r2SCAN gives a Be dopant on an Al site neighboring the As vacancy in zincblende AlAs (net charge +2 e) an average Bader charge of 3 As atoms 2.8 Å from the defect center of -2.04 e, an average Bader charge of 3 Al atoms 3.8 Å from the defect center of 1.89 e, an average Bader charge of 6 Al atoms 4.1 Å from the defect center of 2.00 e, an average Bader charge of 2 As atoms 4.3 Å from the defect center of -1.98 e, an average Bader charge of 3 Al atoms 4.8 Å from the defect center of 1.99 e and an average Bader charge of 3 As atoms 5.4 Å from the defect center of -1.99 e.
r2SCAN predicts that a Cu dopant on a Ga site neighboring a Sn dopant on a Ga site in cubic GaAs (charge -1, atom: As with 1 Cu at 2.35 Å, 2 Ga at 2.44 Å and 1 Sn at 2.58 Å, 2.3 Å from the defect) has a net Bader charge on As in the ground state of -0.56 e and a shift in the QTAIM atomic charge of As from its value in the defect-free crystal of 0.11 e.